Calculated properties

r2SCAN+rVV10 gives the reaction H* + H* → H2(g) (recombinative desorption) at two neighbouring rebonded atoms at a step's foot (Si-H and Si-H) on otherwise Cl-covered Si(001)-2×1 with rebonded SB steps (4.73 nm² cell) a ZPVE correction to the activation barrier of -0.10 eV and a zero-point vibrational energy (ZPVE) correction to the reaction energy for forming the separated products of -0.16 eV. r2SCAN+rVV10 predicts that the reaction O-Ta(NMe2)4* + H2O → O-Ta(NMe2)3(OH)* + HNMe2 (co-reactant's ligand exchange; following O-H* + Ta(NMe2)5 → O-Ta(NMe2)4* + HNMe2; the grafted Ta is bonded to one O of the surface) on α-cristobalite SiO2(101) with 4.9 single silanols per nm² (1.63 nm² cell) has a ΔZPE‡ (transition state minus adsorbed state) of -0.10 eV, a difference in zero-point energy between the transition state and the separated reactants of 0.02 eV, a zero-point energy correction to the adsorption energy before reaction of 0.12 eV and a ΔZPE of reaction (separated reactants → separated products) of 0.06 eV. r2SCAN+rVV10 predicts that the reaction SiH3* → SiH2* + H* (decomposition of an adsorbed fragment; the group's H moves to a surface Si atom that is three or more bonds from its site, and its Si atom bonds to a surface Ge atom that is two bonds from its site) at the two atoms of one dimer (Si-SiH3 and Si-H) on otherwise clean Si(001)-2×1 with one Ge atom occupying the closest equivalent top site that is not bonded to the site (2.36 nm² cell) (remark: a structure isn't fully relaxed) has a ZPVE correction to the activation barrier of -0.11 eV. r2SCAN+rVV10 predicts that the reaction Si3H8(g) + H* → Si2H5* + SiH4(g) (exchange with a surface group; the molecule's Si atom gives one of its own H atoms to the leaving group, and takes the surface's) at a surface Ge atom on H-covered Ge(110) (1.36 nm² cell) has a ΔZPE‡ (transition state minus adsorbed state) of -0.03 eV, a difference in zero-point energy between the transition state and the separated reactants of -0.01 eV, a zero-point energy correction to the adsorption energy before reaction of 0.02 eV and a ΔZPE of reaction (separated reactants → separated products) of 0.00 eV. r2SCAN+rVV10 gives the reaction Al(CH3)3(g) + H* → Al(CH3)2* + CH4(g) (exchange with a surface group; the two bonds swap partners) at a surface Si atom at a step's edge on H-covered (000-1) surface of the 4H polytype of SiC, with bilayer steps (2.62 nm² cell) a ΔZPE‡ (transition state minus adsorbed state) of -0.01 eV, a difference in zero-point energy between the transition state and the separated reactants of 0.03 eV, a zero-point energy correction to the adsorption energy before reaction of 0.04 eV and a ΔZPE of reaction (separated reactants → separated products) of 0.07 eV.